With HSE06, we obtain for the (110) face of L21 MnCu2Al (6.2 Å thick film) a net magnetic moment μ of 1.05 μB/atom.
Calculations on monoclinic SbAsSSe2 [Cm, no. 8] with r2SCAN+D3(BJ) yield a cell volume per atom of 24.7 Å³/atom.